First-principles data

Crystal; Space group; Theory; Result
AgPd2Sr; R-3m, no. 166; DFT (r2SCAN); "ε2^inter(0.5 eV) 36; ε2^inter(0.75 eV) 19; ε2^inter(1 eV) 17; ε2^inter(1.25 eV) 26; ε2^inter(1.5 eV) 24; ε2^inter(2 eV) 20"
Ni10TiB3; Fm-3m, no. 225; DFT (r2SCAN); "ε2^inter(3 eV) 15; ε2^inter(5 eV) 7.0"
AlZn2Pd4Y; R-3m, no. 166; DFT (r2SCAN); "ε2^inter(0.5 eV) 49; ε2^inter(0.75 eV) 38; ε2^inter(1 eV) 27; ε2^inter(1.25 eV) 23; ε2^inter(1.5 eV) 17; ε2^inter(2 eV) 10"
Cu3Pt4Hf; I4/mmm, no. 139; DFT (r2SCAN); "ε2^inter(3 eV) 18; ε2^inter(5 eV) 7.6"
Zr4N; Cmce, no. 64; DFT (r2SCAN); "ε2^inter(0.5 eV) 45; ε2^inter(0.75 eV) 47; ε2^inter(1 eV) 39; ε2^inter(1.25 eV) 32; ε2^inter(1.5 eV) 27; ε2^inter(2 eV) 21"
GaMn4Nb; F-43m, no. 216; DFT (r2SCAN); "ε2^inter(3 eV) 18; ε2^inter(5 eV) 10"
Al6InCu6; Immm, no. 71; DFT (r2SCAN); "ε2^inter(3 eV) 12; ε2^inter(5 eV) 5.7"
Zn3Ni2Ca; P6/mmm, no. 191; DFT (r2SCAN); "ε2^inter(0.5 eV) 86; ε2^inter(0.75 eV) 41; ε2^inter(1 eV) 31; ε2^inter(1.25 eV) 18; ε2^inter(1.5 eV) 14; ε2^inter(2 eV) 13"
In5YCa4; P4/mmm, no. 123; DFT (r2SCAN); "ε2^inter(0.5 eV) 38; ε2^inter(0.75 eV) 20; ε2^inter(1 eV) 17; ε2^inter(1.25 eV) 19; ε2^inter(1.5 eV) 20; ε2^inter(2 eV) 19"
Ir2La3; P-3m1, no. 164; DFT (r2SCAN); "ε2^inter(0.5 eV) 49; ε2^inter(0.75 eV) 38; ε2^inter(1 eV) 30; ε2^inter(1.25 eV) 14; ε2^inter(1.5 eV) 9.5; ε2^inter(2 eV) 13"
Zn2Na3KGe2; Pm, no. 6; DFT (r2SCAN); "ε2^inter(0.5 eV) 1.2; ε2^inter(0.75 eV) 2.2; ε2^inter(1 eV) 3.2; ε2^inter(1.25 eV) 2.4; ε2^inter(1.5 eV) 5.1; ε2^inter(2 eV) 17"
Al12Pt7Sr2; P-6, no. 174; DFT (r2SCAN); "ε2^inter(0.5 eV) 65; ε2^inter(0.75 eV) 45; ε2^inter(1 eV) 43; ε2^inter(1.25 eV) 33; ε2^inter(1.5 eV) 23; ε2^inter(2 eV) 18"